The 36 Ga atoms in amorphous In-Ga-Zn-O (In:Ga:Zn = 2:3:1) (defect-free, melt-quenched sample 8) was studied in r²SCAN with semicore states (remark: such values missed their lab check; a learned potential made the glass), where its mean absolute ⁷¹Ga quadrupolar coupling constant C_Q over all sites equals 18.4 MHz, its mean abs(C_Q) of ⁷¹Ga (20 sites, Ga–O CN = 4) equals 18.4 MHz and its mean abs(C_Q) of ⁷¹Ga (16 sites, Ga–O CN = 5) equals 18.3 MHz.